Simulation summary

tetragonal MnIr8 (space group I4/mmm) / r²SCAN / formation energy -0.10 eV/atom
trigonal BaLa8CoSi6O26 (space group P3) / r²SCAN / bulk modulus 121 GPa